Simulation summary

HSEsol predicts that As substituting for Se (site 1 of 3) in TaSn2S3Se3 (P3m1) (1 in 12) has a mean density of states in a window of roughly ±0.4 eV centred on E_F of 0.235 states/eV per atom.
r2SCAN+rVV10 predicts that an ultrathin sheet of PdN2O6 (P21/c) (1 layer) has a mean NN distance of 1.329 Å and a cell parameter along the b axis of 8.222 Å.
r2SCAN gives Ta substituting for Mg in Mg2C3 (Pnnm) (1 in 16) an energy of substitution of 2.56 eV.
PET-MAD-S 1.6 (machine-learned potential) predicts that Zr substituting for Ca in Ca2Mg3Ir (P63/mmc) (1 in 12) has an energy of substitution of 0.40 eV.
PET-OMat-S (machine-learned potential) predicts that the Cu_Ta defect in Ta (tantalum) (Im-3m) (1 in 32) has an energy of substitution of 0.64 eV.
B3LYP gives Ba3AsPO2Se6 (P3m1) (remark: doubtful: the cell and its end members may not have kept one structure) a mixing energy relative to Ba3P2O2Se6 and Ba3As2O2Se6 in the P-3m1 structure of 1.687 meV atom⁻¹.
HSE06 predicts that the FeCo5 (010) surface (Cmmm) (15.8 Å film) has a mean density of states in a window of roughly ±0.2 eV centred on E_F of 0.351 states/eV per atom and a maximum local spin moment of 3.308 μ_B.
PBEsol gives the (110) surface of V3CoNi2 (P4/mmm) (8.9 Å film) a surface energy of 2.98 J/m2.